{"formula": "perovskite BaTiO3 with 1 K for Ba and 1 Nb for Ti per 8 formula units", "case": "one quasi-random cell, stress-free", "xc": "r²SCAN+rVV10", "remark": "not checked against measurements", "total energy relative to the perovskite end members (0.875 BaTiO3 + 0.125 KNbO3) [meV per formula unit]": 23.0}